## Y5TiN6 (C2/m), neutral Y vacancy, site 4g at 0 0.34 0, Y-rich
r2SCAN results
ΔE_f without atomic relaxation: 6.58 eV
ΔM_tot: 0.0 μB

## HfZrO4 (hafnium zirconate) (Cmmm), neutral vacant hafnium site (VHf), Hf-rich
r2SCAN results
ΔE_f without atomic relaxation: 19.44 eV
ΔM_tot: 2 μB

## KLi2As (Pmmn), neutral As vacancy, As-rich
r2SCAN results
ΔE_f without atomic relaxation: 4.31 eV

## C11b Ti2Pd, neutral vacant titanium site (VTi), Ti-rich
r2SCAN results
remark: ends as Pd on Ti's site beside a vacancy of Pd
ΔE_f without atomic relaxation: 2.91 eV

## ZrTi2N4 (Cmcm), neutral vacant zirconium site (VZr), Zr-rich
r2SCAN results
ΔE_f without atomic relaxation: 12.24 eV
ΔM_tot: 0.0 μB

## BaNb7O9 (P4/mmm), neutral vacant niobium site (VNb), site 1d at 0.5 0.5 0.5, Nb-rich
r2SCAN results
ΔE_f without atomic relaxation: 2.36 eV
ΔM_tot: 0.0 μB

## In3GaP4 (P-43m), neutral vacant indium site (VIn), In-rich
r2SCAN results
remark: ends as P on In's site beside a vacancy of P
ΔE_f without atomic relaxation: 4.75 eV
ΔM_tot: 1 μB

## CaFeIrSi2 (I-4m2), neutral vacant calcium site (VCa), Ca-rich
r2SCAN results
ΔE_f without atomic relaxation: 3.59 eV
ΔM_tot: 0.1 μB